Simulation summary

amorphous indium gallium zinc oxide (In:Ga:Zn = 2:1:3 in atomic ratio) with interstitial hydrogen, mean over sites by HISS + transition-state theory with r2SCAN prefactors (remark: a learned potential made the glass; not checked against measurements; leaves out hops that are too fast for the theory, which lowers the mean) => log10 proton-transfer rate constant (s⁻¹) at 250 °C, O–H···O → O···H–O, lowest-barrier hop, q = +1 7.6, log10 proton-transfer rate constant (s⁻¹) at 400 °C, O–H···O → O···H–O, lowest-barrier hop, q = +1 8.8
interstitial O in a-InGaZnO4 at a reduced density of 4.75 g/cm³, mean over sites by HSE06 (relaxed in HSE06) + transition-state theory with r2SCAN prefactors (remark: a learned potential made the glass; not checked against measurements; it may sooner change its charge at most sites; a lower hop is often missed) => log10 of the lowest-barrier hop rate per second, charge 0, O-O bond passing to another pair of O, at 100 °C -7.7, log10 of the lowest-barrier hop rate per second, charge 0, O-O bond passing to another pair of O, at 250 °C -1.7, log10 of the lowest-barrier hop rate per second, charge 0, O-O bond passing to another pair of O, at 400 °C 1.6
O-site Cl in amorphous In-Zn mixed oxide ([In]:[Zn] = 1:5), mean over sites by DD-PBE0 + transition-state theory with r2SCAN prefactors (remark: a learned potential made the glass; not checked against measurements; a lower hop is often missed; one hop doesn't show how mobile it is) => log10 ν for the lowest-barrier Cl move to another site, ν in s⁻¹, q = +1, at 100 °C -3.9, log10 ν for the lowest-barrier Cl move to another site, ν in s⁻¹, q = +1, at 250 °C 0.9, log10 ν for the lowest-barrier Cl move to another site, ν in s⁻¹, q = +1, at 400 °C 3.5
amorphous indium gallium zinc oxide (In:Ga:Zn = 2:1:1 in atomic ratio) with interstitial hydrogen, mean over sites by HISS + transition-state theory with r2SCAN prefactors (remark: a learned potential made the glass; not checked against measurements; in r2SCAN it would probably ionise first at some sites) => log10(rate/s⁻¹) at T = 100 °C, metal-bound H hopping to another metal by the lowest-barrier path, charge -1 1.6